* AgTl2AsTe2 (I-4m2, #119): DFT-PBEsol formation enthalpy 0.0 eV per atom
* Sr2SbBr (R-3m, #166): mBEEF formation enthalpy -1.7 eV per atom
* SrCa2Ga (P4/mmm, #123): DFT-HSE06 formation enthalpy -0.2 eV per atom
* Zr2RuN3 (P-3m1, #164): DFT-HSE06 (remark: doubtful: it includes the strain energy of another functional's geometry) formation enthalpy -1.2 eV per atom
* LaRu2GeP (I4mm, #107): TPSS formation enthalpy -0.9 eV per atom
* Si2GeC (Cm): DFT-PBEsol formation enthalpy 0.3 eV per atom
* Ag4SnBi (P4/mmm, #123): rMS-RPBEl formation enthalpy 0.0 eV per atom
* LaLuNb2O8 (I-4, #82): r²SCAN+rVV10 formation enthalpy -3.5 eV per atom
* In2GaAl2P5 (I-4m2, #119): AM05 (remark: doubtful: it includes the strain energy of another functional's geometry) formation enthalpy -0.4 eV per atom
* In2Ga2P3As (P-4m2, #115): OFR2 formation enthalpy -0.3 eV per atom
* silver tungsten sulfide (I-42m, #121): r²SCAN+rVV10 formation enthalpy -0.4 eV per atom
* BaY3Pd (Pm-3m, #221): DFT (LDA) formation enthalpy -0.2 eV per atom
* CsKNa2Te2 (P-3m1, #164): PET-OMAD-S (machine-learned potential) formation enthalpy -1.0 eV per atom
* Li4OBrI (I4mm, #107): DFT-PBEsol formation enthalpy -1.7 eV per atom
* LuCu4In (F-43m): DFT-HSE06 formation enthalpy -0.3 eV per atom
* CaPd2AgZn2 (P-3m1, #164): AM05 formation enthalpy -0.4 eV per atom
* BaCa2Bi2 (P-3m1, #164): DFT-HSE06 formation enthalpy -1.1 eV per atom
* MgV4GaC2 (P-6m2): PET-OMAD-S (machine-learned potential) formation enthalpy -0.5 eV per atom
* Na4AlInI6 (C2/m, #12): DFT (LDA) formation enthalpy -1.2 eV per atom
* Be2CuAlTe4 (I-42m, #121): DFT-PBEsol formation enthalpy -0.3 eV per atom
* Na4H2O2BrCl (Pm): DFT (LDA) formation enthalpy -1.8 eV per atom
* CsCaCO3F (P-6m2, #187): DFT (LDA) (remark: doubtful: it includes the strain energy of another functional's geometry) formation enthalpy -2.7 eV per atom
* LiLaS2 (R-3m, #166): DFT-r2SCAN formation enthalpy -2.1 eV per atom
* In4SnO8 (C2/m, #12): r²SCAN+rVV10 formation enthalpy -1.8 eV per atom